K2ScPaTe4 (P2/m) by r²SCAN+rVV10 -> occupied Pa 5f band centre relative to E$_{F}$ -0.88 eV, number of electrons in occupied 5s states per Te atom 1.7, occupied Te 5s band centre relative to E$_{F}$ -11.62 eV, number of electrons in occupied 5p states per Te atom 4.7, occupied Te 5p band centre relative to E$_{F}$ -3.24 eV